Calculated properties

CeRh2Ge2 (I4/mmm), (100) surface, 4.1 Å film; DFT-PBEsol (remark: doubtful); net magnetization: 0.05 μ_B/atom
Sn5C3Ge2 (P3m1, No. 156), neutral V_Ge (site 1 of 2), 30-atom cell; LAK; D(E) averaged from about 0.4 eV below to about 0.4 eV above E_F: 0.142 states/eV per atom
NiPtCo2 (100) surface (I4/mmm, No. 139), 3.6 Å film; DFT-r2SCAN; spin polarisation of the electronic states near the Fermi level: -68.52 %; highest spin moment of any atom: 2.166 μB
Cu2Au3Pd3 (100) surface (Immm, No. 71), 9.8 Å film; vdW-DF3-opt2; E_vac − E_F: 5.41 eV